DFT results

We ran DFT-r2SCAN on Ti$_{2}$NbGa (Cmcm, #63) and found that its D$_{calc}$ is 6.55 g/cm³, its cohesive energy (E$_{coh}$) is 5.02 eV/atom and its total DOS at the Fermi energy is 0.78 per eV per atom.
We ran DFT-r2SCAN on Sc2Zr2MoTc7 (Cm) and found that its volume per atom is 17.0 Å³/atom.
When Cu$_{2}$Ge$_{3}$As$_{4}$ (I$\bar{4}$m2, #119) is calculated with DFT-r2SCAN, the E$_{f}$ is -0.02 eV/atom.
We ran DFT-r2SCAN on Ba$_{5}$Ac$_{2}$Nb$_{16}$O$_{40}$ (Pm, #6) (wavelength: 555, thickness: 200) and found that its minimum plasma frequency over polarization directions is 0.77 eV, its plasma frequency anisotropy ω$_{p}$,mid/ω$_{p}$,max along the principal axes is 0.33, its photon-energy span of the optically clear window above the lowest-lying plasmon mode is 0.00 eV, its reflectance R at λ = 555 nm is 13 %, its −ε$_{1}$/ε$_{2}$ at 555 nm is 0.00 and its CIE L* is 45.